DFT results

We ran PBEsol on random substitution of rhodium by palladium in cubic rhodium (Fm-3m) (5.8 per 100 lattice sites) and found that its typical spacing from one palladium atom to the closest other palladium atom is 3.41 Å, its typical separation of Pd from its nearest Rh neighbour is 2.68 Å and its typical spacing from one rhodium atom to the closest other rhodium atom is 2.65 Å.